Cd2Zn2Se3Te (P3m1)
functional: PET-OMat-S (machine-learned potential)
bulk modulus K: 45 GPa